Within PBEsol at r²SCAN's lattice, the tin–carbon complex (Sn(In)–C(As)) in CuAu-I ordered InGaAs2 (ordered model with (001) planes alternately In and Ga (mostly random in practice), defect charge 0, symmetry Cs) is found to have a mean distance from C to 2 Ga neighbours (for the defect's C, 64-site cell, one k-point) of 2.072 Å.